Simulation summary

## Sb(NMe2)3 adsorbed on α-cristobalite SiO2(101) with 4.9 single silanols per nm², molecularly adsorbed at 0.61 per nm²
r2SCAN+rVV10 results
remark: at best metastable, as a reacted form is lower in r2SCAN+rVV10
shortest hydrogen bond (O-H···N, from the surface's H to the acceptor): 1.70 Å
largest change in Sb-N bond length on adsorption: 0.064 Å
largest change in C-N bond length on adsorption: 0.025 Å